Simulation summary

HISS gives tetragonal GaAlCo2Ta8 (P422) ((001) plane strained biaxially by -3%) a V/N of 15.5 Å^3/atom.
hybrid DFT (HSE06) gives AgSnTlS3 (Cmcm) (+0.8% biaxial strain in the (001) plane) a calculated direct gap E_g,dir of 1.080 eV and a median optical transition energy E_med of 4.159 eV.
DFT-PBEsol predicts that Co3Ni7 (C2/m) has an a of 12.49 Å, a lattice parameter b of 3.448 Å, a c lattice constant of 4.912 Å, a calculated density of 9.393 g/cm3, a mean nearest-neighbour distance of 2.425 Å and a β (conventional cell) of 100.8 deg.
r²SCAN+SOC predicts that tetragonal PtPdCdGe2 (I-4m2) has a formation energy of -0.21 eV per atom.
r²SCAN+D3(BJ)-ATM predicts that C4O2S4 (P21/c) has a hole eff. mass (directional harmonic avg.) of 3.452 m_0.
hybrid DFT (HSE06) predicts that monoclinic HgCd2Mg3Te6 (Cm) (uniaxial strain ∥ [100]: +1.5%) has a calculated electronic band gap of 1.76 eV.
WC gives Cs2CrClBr5 (I4mm) (no spin) (remark: doubtful: it includes the strain energy of another functional's geometry) a ΔE vs. ferromagnetic start of 898.7 meV per Cr atom.
optPBE-vdW gives tetragonal Pt3Ni (P4/nmm) (remark: doubtful: it includes the strain energy of another functional's geometry) a formation energy of 0.02 eV per atom.
DFT (r2SCAN) predicts that tetragonal Pb4GeS5 (I4) ((001) plane strained biaxially by -2.4%) has a strain perpendicular to the (001) plane of 0.981 %.
PET-MAD-S 1.6 (machine-learned potential) gives LiAgPb2S3 (Cm) (remark: without LO-TO splitting) an ω_max(Γ) of 373 cm^-1.
DFT-PBEsol gives rhombohedral Al2Ag2Co (R3m) (ferromagnetically ordered) a N(E) within ~0.4 eV of E_F of 0.615 states/eV per atom, a spin polarization ratio near the Fermi energy of -31.36 % and a maximum atom-resolved spin moment of 0.970 Bohr magnetons.
hybrid DFT (HSE06) gives tetragonal W2PbSrSe8 (I-4) a calculated electronic band gap of 1.24 eV.